Simulation summary

Q: What does r2SCAN+U+rVV10 give for Cu3(TeO3)2F2 (C2/m)?
A: The sizes of spin moments (with spin-orbit coupling, Cu) is 0.72 μB.

Q: What does r2SCAN+U+rVV10 shifted to the HSE06 gap give for trigonal Sn2NiF6 (No. 147)?
A: The refractive index at 589 nm (across c) is 1.89 and the refractive index at 589 nm (along c) is 1.81.

Task: estimate the DFT (r2SCAN) result for cubic CuPd12La4 (No. 229).
Answer: plasma frequency 3.71 eV, rms Fermi velocity 7.17 ×10⁵ m/s and resistivity times mean free path 26.2 ×10⁻¹⁶ Ω m²

Q: What does DFT (r2SCAN) give for cubic TiNa8P4 (No. 227)?
A: The volume is 23.1 Å³ per atom.

Q: What does DFT (r2SCAN) give for monoclinic GaNi4Ti (No. 12)?
A: The interband ε2 (0.5 eV) is 70, the interband ε2 (0.75 eV) is 56, the interband ε2 (1 eV) is 37, the interband ε2 (1.25 eV) is 31, the interband ε2 (1.5 eV) is 23 and the interband ε2 (2 eV) is 22.

Task: estimate the DFT (r2SCAN) result for tetragonal Co2LuGe2 (No. 139).
Answer: interband ε2 (0.5 eV) 71, interband ε2 (0.75 eV) 38, interband ε2 (1 eV) 32, interband ε2 (1.25 eV) 28, interband ε2 (1.5 eV) 20 and interband ε2 (2 eV) 14

Task: estimate the DFT (r2SCAN) result for Hf2Pd9Ga (P4/mmm).
Answer: resistivity times mean free path along worst axis 39.3 ×10⁻¹⁶ Ω m²

Q: What does DFT (r2SCAN) give for tetragonal Zn8Pd4Sr (No. 139)?
A: The volume is 16.2 Å³ per atom.